DFT (PBEsol) run on TaAl2 in P4/mmm finished: volume per atom = 20.9 Å^3/atom
r2SCANh run on Si3GeSn2 in I-4m2, +2% biaxial strain in the (001) plane finished: theoretical smallest valence-to-conduction band gap at the same k-point = 0.598 eV
MACE-MPA-0 (machine-learned potential) run on GeAl2ZrO6 in P-3m1 (remark: doubtful: it relaxed to a cell whose proportions differ from the given one's by over 8%) finished: volume per atom = 11.1 Å^3/atom
HSE06 hybrid DFT run on Ti6In2O in Fm-3m finished: theoretical smallest valence-to-conduction band gap at the same k-point = 0.479 eV